| compound | symmetry | case | functional | remark | result | lab value |
|---|---|---|---|---|---|---|
| TiZr2HfO8 | C222 | -3% biaxial strain in the (001) plane, other dimensions held | GW (G0W0 from PBE) | - | calculated bandgap energy 4.9 eV | - |
| rutile SnO2 | - | - | HSE06 hybrid DFT | - | calculated bandgap energy 2.4 eV | band gap 3.6 eV (tetragonal) |
| SiGe | P63/mmc | - | DFT-LDA | - | K0 84 GPa | - |
| Si2GeSn | P-4m2 | +2% biaxial strain in the (001) plane, other dimensions held | revPBE | - | E_strain 8.321 meV per atom; half-trace of the in-plane stress tensor (compression negative) 2.425 GPa | - |
| rock-salt TiC | Fm-3m | - | DFT (PBE) | - | mean density of states in a window of roughly ±0.2 eV centred on EF 0.149 states/eV per atom; average band velocity magnitude at EF 5.677 10⁵ m/s | - |
| Sc2Ge2Te5 | P-3m1 | - | rev-vdW-DF2 | - | CBM effective mass 0.49 m_e | - |
| AlGa4In2P7 | Imm2 | - | PET-OMat-S+D3(BJ) (machine-learned potential) | - | ΔEf -0.4 eV per atom | - |
| NbAlO4 | P-4m2 | - | r2SCAN meta-GGA | doubtful | CBM effective mass 0.75 m_e | - |
| Ni3PdGe2Si2 | Pm | at 5 GPa | DFT (PBE) | - | atomic volume 13 Å³/atom | - |
| pyrochlore Sn2Bi2O7 | Fd-3m | +3% biaxial strain in the (001) plane | DFT (PBEsol) | doubtful | E_strain 20.42 meV per atom | - |
| MnPtNi2 | Pmm2 | - | PW91 | - | total magnetic moment per atom 1.2 Bohr magnetons per atom | - |
| InF3 | R-3c | at 4 GPa | r2SCAN meta-GGA | - | a 4.964 angstrom; c-axis length 14.77 angstrom; density 5.430 g/cm³; mean nearest-neighbor separation 2.070 angstrom; shortest center-to-vertex distance in the F coordination polyhedron 2.070 angstrom; distance from fluorine to the furthest atom in its first coordination sphere 2.070 angstrom | InF3 (VF3 type, R-3c) at ambient pressure: a = 5.419, c = 14.43 Å; InF3 (hexagonal, R-3c) at ambient pressure: density 4.39 g/cm³ (298 K) |
| Hf2LaKO6 | Amm2 | - | MACE-MPA-0 (machine-learned potential) | without LO-TO splitting | highest optical phonon frequency at Γ 763 cm⁻¹ | - |
| NbAlPbLaO6 | F-43m | -1% biaxial strain in the (111) plane | r2SCAN meta-GGA | - | a 7.831 angstrom; density 7.775 g/cm³; mean nearest-neighbor separation 2.073 angstrom; shortest center-to-vertex distance in the Nb coordination polyhedron 2.013 angstrom; distance from niobium to the furthest atom in its first coordination sphere 2.028 angstrom; strain component in the direction normal to (111) 1.314 % | - |
| CdSiNSb | P3m1 | +1.5% uniaxial strain along [1-100] | r2SCAN meta-GGA | - | E_strain 1.535 meV per atom; uniaxial tensile stress (negative in compression) 1.650 GPa | - |
| MgGeN2 | P3m1 | -1.5% uniaxial strain along [0001] | TPSS | - | atomic volume 12 Å³/atom | - |
| chalcopyrite SnZnAs2 | - | - | DFT (PBEsol) | - | density 5.525 g/cm³; mean nearest-neighbor separation 2.495 angstrom; a 5.846 angstrom; c-axis length 11.75 angstrom; avg. NN distance at the Sn site (4 neighbors) 2.624 angstrom | density 5.53 g/cm³ (chalcopyrite, pycnometric), a = 5.852, c = 11.705 Å (tetragonal) |
| Cr3Ge2 | P-6m2 | - | DFT (PBEsol) | - | ΔEf 0.0 eV per atom | - |
| HfZrO4 | P-4m2 | -0.5% uniaxial strain along [001] | B3LYP | - | calculated direct band gap 6.270 eV | - |
| Nb2TiVO8 | Cm | +0.75% uniaxial strain along [010] | MACE-MPA-0 (machine-learned potential) | - | E_strain 0.366 meV per atom; uniaxial tensile stress (negative in compression) 1.148 GPa | - |
| SD-Li2PNO2 | - | +1% biaxial strain in the (010) plane | r2SCAN meta-GGA | - | atomic volume 10 Å³/atom | - |
| defect chalcopyrite Ga2ZnSe4 | - | +3% biaxial strain in the (001) plane | PET-OMat-S+D3(BJ) (machine-learned potential) | - | E_strain 7.476 meV per atom; half-trace of the in-plane stress tensor (compression negative) 1.592 GPa | - |
| Sn3Ir2Fe | Cmmm | - | DFT (PBE) | without LO-TO splitting | highest optical phonon frequency at Γ 217 cm⁻¹ | - |
| AlYO3 | R32 | -2% uniaxial strain along [0001] | DFT (PBEsol) | - | CBM effective mass 0.48 m_e | - |
| SbGaSe2Te | R3m | - | optB88-vdW | - | atomic volume 28 Å³/atom | - |
| BAl3Sb4 | Pmm2 | at 3 GPa | DFT (PBEsol) | - | atomic volume 23 Å³/atom | - |
| SnHfO4 | P-421m | on the lattice of SnGeO4 | HSEsol | - | calculated bandgap energy 5.6 eV | - |
| Ga3InO6 | Cm | at 2.5 GPa | SevenNet-l3i5 (machine-learned potential) | - | atomic volume 12 Å³/atom | - |
| BaLaSi4 | P2/m | - | r2SCAN+D3(BJ) | - | mean density of states in a window of roughly ±0.2 eV centred on EF 0.448 states/eV per atom | - |
| Ga3InTe2Se2 | P3m1 | at 1 GPa | DFT-LDA | - | atomic volume 27 Å³/atom | - |
| Pt2SnSSe5 | - | 2D slab, +1% uniaxial strain in its plane, at right angles to a shortest lattice vector | DFT (PBE) | - | E_strain 0.760 meV per atom; 2D uniaxial stress σ (positive in tension) 0.649 N/m | - |
| Zn3Cd2S4Se | R3m | -2.4% biaxial strain in the (0001) plane | DFT (PBEsol) | - | atomic volume 21 Å³/atom | - |